First-principles data

the reaction SiF2CH3* → SiFCH3* + F* on Pt(111) by rev-vdW-DF2 => Si-F distance in the transition state (breaking bond) 2.57 Å, magnitude of the transition state's imaginary frequency (rigid slab) 138 cm-1, net Bader charge on the adsorbate in the transition state 0.35 e, zero-point correction to the forward barrier -0.05 eV
the reaction SiF2I2* → SiFI2* + F* on Si-terminated HfSi(210) (axes b < c < a) by rev-vdW-DF2 (remark: it probably has a faster way to split) => Si-F distance in the transition state (breaking bond) 2.74 Å, magnitude of the transition state's imaginary frequency (rigid slab) 100 cm-1, net Bader charge on the adsorbate in the transition state -1.26 e, zero-point correction to the forward barrier -0.04 eV